| Compound | Theory | Remark | Result |
|---|---|---|---|
| the reaction CC(O)CHCO* → CHC(C)O* + CO* on Rh(211) | harmonic transition-state theory on optB88-vdW//rev-vdW-DF2 | the same calculation in rev-vdW-DF2 missed its lab check on barriers | log10 of the rate constant of the forward reaction in s⁻¹ at 200 °C 8.6; log10 of the rate constant of the forward reaction in s⁻¹ at 300 °C 9.6; log10 of the rate constant of the forward reaction in s⁻¹ at 400 °C 10.3; common logarithm of the rate constant of the back reaction in s⁻¹ per site, at 300 °C and unit coverages 0.9 |
| Si(CH3)(OH)* dissociation into CH3* and SiOH* on Mo(110) | harmonic transition-state theory on rev-vdW-DF2 | this method missed its lab check on barriers | log10 of the rate constant of the forward reaction in s⁻¹ at 200 °C 7.1; log10 of the rate constant of the forward reaction in s⁻¹ at 300 °C 8.1; log10 of the rate constant of the forward reaction in s⁻¹ at 400 °C 8.8; common logarithm of the rate constant of the back reaction in s⁻¹ per site, at 300 °C and unit coverages 3.3 |
| H loss from cyclo[CH(O)CH2CH2CHCHCH2CH2CH]* to the surface, giving cyclo[CCH2CH2CH(O)CHCH2CH2CH]* + H*, on Ru(0001) | harmonic transition-state theory on optB88-vdW//rev-vdW-DF2 | the same calculation in rev-vdW-DF2 missed its lab check on barriers | log10 of the rate constant of the forward reaction in s⁻¹ at 200 °C 12.1; log10 of the rate constant of the forward reaction in s⁻¹ at 300 °C 12.3; log10 of the rate constant of the forward reaction in s⁻¹ at 400 °C 12.5; common logarithm of the rate constant of the back reaction in s⁻¹ per site, at 300 °C and unit coverages 7.8 |
| the reaction ZnF* + H* → Zn* + HF* on Ir(111) | harmonic transition-state theory on optB88-vdW//rev-vdW-DF2 | the same calculation in rev-vdW-DF2 missed its lab check on barriers; the saddle is only one stage's, and another may be higher; DFT didn't follow the whole path | log10(kf/s⁻¹) at 200 °C, per site at unit coverages 4.2; log10(kf/s⁻¹) at 300 °C, per site at unit coverages 5.7; log10(kf/s⁻¹) at 400 °C, per site at unit coverages 6.6; common logarithm of the rate constant of the back reaction in s⁻¹ per site, at 300 °C and unit coverages 12.7 |